According to DFT (r2SCAN), the (11-20) TiW3Al2C2 surface [No. 156] (film thickness 7.5 Å) has a calculated band gap of 0.00 eV.